We ran r2SCAN meta-GGA on Sr₅Ga₆O₁₄ (P2₁/c) (temp. 600 K) and found that its cubic force at classical thermal amplitudes (% of harmonic) is 24, its Γ_4ph as a percentage of Γ_total for heat-carrying phonons is 21 and its wave-like tunneling share of κ_L in percent is 63.
When Ruddlesden-Popper Ba₃Zr₂S₇ (P4₂/mnm) (temp. 300 K) is calculated with r2SCAN+rVV10, the cubic force at classical thermal amplitudes (% of harmonic) is 18, the Γ_4ph as a percentage of Γ_total for heat-carrying phonons is 13 and the wave-like tunneling share of κ_L in percent is 45.